First-principles data

- rhombohedral NaIBr$_{6}$ (R-3, rhombohedral): DFT (PBEsol) direction-averaged optical dielectric constant 5.552, n$_{∞}$ (orientational average) 2.356
- tetragonal zirconium oxide (ZrO$_{2}$) (P4$_{2}$/nmc, tetragonal), +1% biaxial strain in the (100) plane: evGW0@PBEsol computed E$_{g}$^dir 6.058 eV [measured: ZrO2 (tetragonal, P42/nmc): smallest direct gap 5.87 eV (film, nanostructure, 5 nm layers in Al2O3 nanolaminate, Al2O3 absorption subtracted, optical transmission and reflection)]
- monoclinic B$_{2}$AsP (Cm, monoclinic): RPA@r2SCAN enthalpy of mixing ΔH$_{mix}$ from the P63mc end members BP and BAs 19.35 meV/atom
- monoclinic Ba$_{2}$SrPbTe$_{2}$S$_{2}$ (P2/m, monoclinic): DFT (r2SCAN) (remark: doubtful: the cell and its end members may not have kept one structure) enthalpy of mixing ΔH$_{mix}$ from the P2/m end members Ba$_{2}$SrPbTe$_{4}$ and Ba$_{2}$SrPbS$_{4}$ 79.74 meV/atom
- trigonal InGa$_{5}$N$_{6}$ (P3m1, trigonal): DFT (PBEsol) (remark: doubtful: two programs disagree under PBEsol) ΔE$_{f}$ -0.45 eV atom⁻¹
- trigonal BeMn$_{2}$O$_{8}$ (P-3m1, trigonal): r2SCAN+D3(BJ) volume per atom 12.3 Å^3/atom
- monoclinic Te$_{5}$Se$_{3}$O$_{16}$ (Pm, monoclinic): MACE-MPA-0+D3(BJ) (machine-learned potential) (remark: doubtful: it relaxed to a cell whose proportions differ from the given one's by over 8%) volume per atom 15.1 Å^3/atom
- InGa4AlNAs5 (Cm): SCAN+rVV10 (remark: doubtful: it includes the strain energy of another functional's geometry) ΔE$_{f}$ -0.32 eV atom⁻¹
- ReFeB2 (Amm2): TM ΔE$_{f}$ -0.31 eV atom⁻¹
- rhombohedral ordered Rb$_{0.5}$K$_{0.5}$NbO$_{3}$ (R3m, rhombohedral): hybrid DFT (HSE06) computed E$_{g}$^dir 3.857 eV
- trigonal Au$_{2}$SnInSb (P3m1, trigonal): r2SCAN+SOC ΔE$_{f}$ -0.07 eV atom⁻¹
- tetragonal Tl$_{2}$ZnSiTe$_{4}$ (I-42m, tetragonal): BEEF-vdW effective mass of electrons 0.43 m_0